Computed values

compound, space group, system, functional, calculated E_g [eV]
Cu2Al3, P-3m1, +2.4% uniaxial strain along [1-100], SCAN, 0.00
Fe8Li3ZnGe4, "I4/mmm, No. 139", -, PBEsol+SOC, 0.00